DFT results

Task: estimate the DFT-HSE06 result for interstitial H (charge 0; as H on metal; nearest metals In at 2.3 Å, Ga at 2.3 Å, In at 2.4 Å, Ga at 2.4 Å and Ga at 2.9 Å) in amorphous In-Ga-Zn oxide (In:Ga:Zn = 2:2:1) (remark: not checked against measurements; a learned potential made the glass).
Answer: −U/2 with U = E(q+1) + E(q−1) − 2E(q), positive if this form is never stable, counting only the hydride at -1 2.34 eV